Task: estimate the ωB97M-V//r²SCAN+rVV10 result for the reaction AlMe2(OiPr) → AlC4H10O* + CH3* (AlMe2(OiPr) = isopropoxodimethylaluminium) on amorphous SiO2 surface with an OH density of 4.1 nm⁻² (in-plane cell area 1.45 nm²) (remark: r2SCAN+rVV10 missed its lab check on barriers; one patch of a glass that a learned potential made; the adsorbed and transition states count from slightly different forms of the surface; the slab has a lower form).
Answer: activation barrier from the adsorbed state 3.56 eV

Q: What does ωB97M-V//r²SCAN+rVV10 give for the etch step (*Si)SiH2F + HCl(g) → *SiH + SiH2ClF(g) (HCl breaking the last Si-Si back bond) on mono-H-terminated Si(111), one H per top-layer Si (1.15 nm² slab cell) (remark: r2SCAN+rVV10 missed its lab check on barriers)?
A: The activation energy from the adsorbed state is 1.44 eV, the transition state energy with respect to the separated reactants is 1.22 eV and the reverse barrier height referenced to the adsorbed products is 2.27 eV.

Task: estimate the RPBE//r²SCAN+rVV10 result for the etch step (*N)3SiF + HF(g) → (*N)2SiF2 + *NH (HF breaking the Si-N back bond) on amorphous Si3N4 with 4.3 NH2 and 4.3 NH per nm² (at the Si that starts bonded to F at 1.60, N at 1.73, N at 1.76 and N at 1.78 Å, whose 1.78 Å bond breaks, 1.16 nm² cell) (remark: r2SCAN+rVV10 missed its lab check on barriers; its edge-sharing tetrahedra may be unusually reactive; one patch of a glass that a learned potential made; one site of one small amorphous model; the surface is metastable, as it has a lower form).
Answer: activation energy from the adsorbed state 1.35 eV, TS energy relative to isolated reactants 0.92 eV and back-reaction barrier 2.49 eV

Q: What does RPBE//r²SCAN+rVV10 give for the reaction SiH2Cl* → SiH2* + Cl* (decomposition of an adsorbed fragment; the group's Cl moves to a surface Ge atom that is three or more bonds from its site, and its Si atom bonds to a surface Ge atom that is two bonds from its site) at the two atoms of one dimer (Ge-SiH2Cl and Ge-Cl) on Si(001) 2×1 surface with the first layer replaced by Ge, without co-adsorbates (in-plane supercell area 2.36 nm²) (remark: r2SCAN+rVV10 missed its lab check on barriers; a state with two lone dangling bonds may have a lower, spin-polarized form)?
A: The activation energy Ea is 1.06 eV and the reverse barrier height Eb,rev is 0.37 eV.

Q: What does r²SCAN+rVV10 give for the reaction Si-N + CH3OH → Si-OCH3 + H-N of one molecule with one Si-N bond in amorphous Si36N22C28H54 (SiCN:H, [H] = 39 at.%) (for the bond with the lowest-energy transition state found) (remark: barely checked against measurements; the glass is a bond-switching model; probably about 0.2 eV too low, to judge by coupled cluster on molecules; the attacked bond doesn't fully break)?
A: The ΔE‡ relative to the molecule's lowest minimum beside the bond is 0.92 eV.

Q: What does r²SCAN+rVV10 give for the reaction [C4H9O3P]H* + MoOCl4 → [C4H9O3P]MoOCl3* + HCl at a full inhibitor layer of butylphosphonic acid (bound by BuPO3H2 → PC4H10O3* + ½ H2; 5.6 per nm²) on pristine (100) surface of TiN (in-plane cell area 1.78 nm²) (remark: not checked against measurements; from a constrained structure, not a true saddle; its electronic state is in doubt; the adsorbed precursor is ionized, so this holds only at about one per cell)?
A: The activation barrier from the adsorbed state is 6.19 eV.